DFT results

Sr2AlNbO6 (I4/m), +2.4% uniaxial strain along [110]; DSH+SOC; computed bandgap: 5.69 eV
tetragonal MgHgTe₂ (P4̄m2); HSE06 (remark: without LO-TO splitting); maximum zone-center phonon frequency (no LO-TO splitting): 251 cm-1
trigonal ReTiMoS₆ (P3m1); rVV10; formation energy per atom: -0.88 eV per atom
trigonal In₂Al₄P₃Sb₃ (P3m1); r2SCAN; volume: 26.5 Å^3/atom